Computed values

aqueous [Mn(C4H3O6)(H2O)3]⁻, octahedral, sextet, ligand bound by 1 alcohol O and 2 carboxyl O, protonated at alcohol O; ligand, in any protonation state: L-tartrate / B3LYP-D4/C-PCM with no outer waters / highest harmonic wavenumber 3835 cm-1
bare Cu(100), O atom (bonded to C; one of 4 alike) of intact adsorbed Mo(CO)6, coverage 0.99 per nm² / r²SCAN ΔSCF on r²SCAN+rVV10 geometries (remark: its lab check passed, but had no case like this; at best metastable, as a reacted form is lower) / core-level O 1s binding energy (from the Fermi level, calibrated to one measured line) 532.75 eV
CoAl in Pm-3m, under a constant hydrostatic pressure of 4 GPa, in tension along [100], other stresses relaxed, stress and strain counted from the hydrostatic state / RPBE / true tensile stress (at 1% tensile strain) 1.89 GPa / true tensile stress (at 2.5% tensile strain) 4.24 GPa / true tensile stress (at 5% tensile strain) 7.38 GPa / true tensile stress (at 7.5% tensile strain) 10.0 GPa / true tensile stress (at 10% tensile strain) 12.4 GPa / true tensile stress (at 12.5% tensile strain) 13.9 GPa
HZO (HfZrO4) in Pc, (C_{O} + La_{Zr}) complex, ordered alloy, lowest-energy configuration for each charge state / hybrid DFT (HSE06) (remark: not checked against measurements) / change in formation energy at a hydrostatic volume change of -1.5% (charge +1, Fermi level at the valence band top) 338 meV / change in formation energy at a hydrostatic volume change of +1.5% (charge +1, Fermi level at the valence band top) -344 meV / change in formation energy at -2% biaxial strain in the (001) plane (charge +1, Fermi level at the valence band top) 796 meV / change in formation energy at +2% biaxial strain in the (001) plane (charge +1, Fermi level at the valence band top) -806 meV / change in formation energy at -1% strain under uniaxial stress along [100] (charge +1, Fermi level at the valence band top) 255 meV / change in formation energy at +1% strain under uniaxial stress along [100] (charge +1, Fermi level at the valence band top) -256 meV
conversion of adsorbed Rh(CH2CHCH2)2 and adsorbed oxygen into adsorbed Rh(CH2CHCH2)(CH2CHCH) and adsorbed OH on Rh(100) / optB88-vdW//rev-vdW-DF2 (remark: this method puts whole depositions too far uphill) / reaction energy (each species adsorbed separately) -0.27 eV
clean Si(111) surface in its 2×2 reconstruction with adatoms, band of the symmetric Si-Cl stretch of Cl bonded to Si (mixed with the Si-Si stretch of SiH bonded to two Cl and Si; one mode per cell) at the reacting site after the step SiH2Cl2(g) → SiHCl2* + H* (at an adatom and the nearest rest atom (bare Si and bare Si)), A_cell = 1.5 nm² / rev-vdW-DF2 (remark: the product may have lower forms) / harmonic wavenumber 512 cm-1
amorphous indium gallium oxide with an atomic In:Ga ratio of 2:1, Ga atom (with a share of the trapped electrons; neighbours O at 1.86, 1.87 and 1.99 Å; nearest metal In at 2.64 Å; 4.09 Å from the defect) at interstitial H (charge -1; as a hydroxyl; nearest metals In at 2.5 Å, Ga at 2.6 Å, In at 2.6 Å, In at 2.7 Å and In at 3.3 Å) / HSE06 on r²SCAN geometries (remark: such values missed their lab check; a learned potential made the glass; metals trap two of the electrons, and in HSE06 such forms are almost never as stable as charge +1; the sign means little, as η is near 1) / quadrupole coupling C_Q of ⁷¹Ga -29.8 MHz / field-gradient asymmetry η 0.94
adsorbed SiCl4 on the silicon-terminated (111) surface of C54-phase TiSi2 already bearing 8.8 bromine adatoms per square nanometer, lateral cell area: 1.36 nm² / optB88-vdW//rev-vdW-DF2 (remark: the same calculation in rev-vdW-DF2 missed its lab check on clean surfaces; the surface itself rearranges; the layer has a lower arrangement that the search missed; may include a further rebuilding of the surface; the layer is metastable) / adsorption energy (negative if bound) -0.55 eV / change in adsorption energy from the clean surface (positive if weaker) -0.06 eV
α-cristobalite SiO2(101) with 4.9 single silanols per nm², C atom (in a molecule with no bond to the surface; bonded to 2 H, N and C; one of 2 alike) of intact adsorbed tetramethylethylenediamine, coverage 0.61 per nm² / HSE06 ΔSCF on r²SCAN+rVV10 geometries (remark: not checked against measurements) / core-level C 1s binding-energy shift (relative to C bonded to 2 H, N and C in gaseous tmeda) 1.03 eV
TiAlN2 in I41/amd, Ir_{N} defect, alloy with ordered site occupancies / DFT (r2SCAN) / Bader charge of Ir -1.92 e / magnetic moment of Ir 0 μB / relaxation volume 18.8 Å³ / shortest Ir-Al distance 2.20 Å / shortest Ir-Ti distance 2.26 Å / shortest Ir-N distance 2.40 Å
substrate-free ZrO2 film with a thickness of 6 cation layers, cut parallel to the (100) plane of the polar Pca21 crystal, polar along c, peroxide formed by adding 2 O to each face of the 26 Å² cell / r²SCAN+rVV10 (remark: not checked against measurements; the bare film is only metastable) / energy change from the bare film (per O added as a peroxide, taking up O2, negative if favorable) 0.302 eV / change in ionisation energy from the bare film (from the bulk band edge, mean of both faces) 1.22 eV
beta-silicon nitride in P63/m, Rh_{Si} defect, in the q = +1 charge state / DFT (PBEsol) (remark: its small supercell probably lowers the symmetry) / on-site force constant of Rh (softest direction) 17.6 eV/Å² / on-site force constant of Rh (intermediate direction) 31.4 eV/Å² / on-site force constant of Rh (stiffest direction) 42.6 eV/Å²
Ru in P63/mmc, free-standing 0.68 nm thick (11-20) film, 5 atomic layers, with 5 F atoms/nm² adsorbed in an ordered layer on the top face / PBEsol on rescaled r²SCAN geometries (remark: not checked against measurements) / adsorption energy per F atom (against ½ F2, negative if bound, without zero-point energy) -3.51 eV
one Ca adatom on free-standing monolayer 1H-MoS2 with three vacant S columns around one ring / rev-vdW-DF2 on r²SCAN+rVV10 geometries (remark: the same calculation in r2SCAN+rVV10 missed its lab check) / energy relative to the free atom (at the transition state for passing through) -1.41 eV / energy relative to an adatom on the pristine sheet (at the transition state for passing through) -0.06 eV
wurtzite BeO in P63mc, As on O's site, neutral, 1 unpaired electron / DFT (PBEsol) (remark: its small supercell probably lowers the symmetry; from a small supercell, whose images affect the defect strongly; rough, as an atom is too loosely held to be harmonic) / on-site force constant of As (softest direction) 14.9 eV/Å² / on-site force constant of As (intermediate direction) 24.6 eV/Å² / on-site force constant of As (stiffest direction) 25.8 eV/Å²
IGZO (InGaZnO4) in P2/m, (Mg_{Zn} + N_{O}) complex, cations ordered, O site, first shell of 2 Ga + 2 Zn with mean distance 1.99 Å, m_tot = 2 μB at q = +3 and 1 μB at q = +2, metastable (not lowest-energy) state at q = +3 / DD-r²SCAN (remark: one charge is never the lowest (negative U); the pair isn't bound at some charges) / mass-weighted displacement ΔQ between the charge states (+3/+2) 3.26 amu^½ Å / largest displacement of an atom between the charge states (+3/+2) 0.19 Å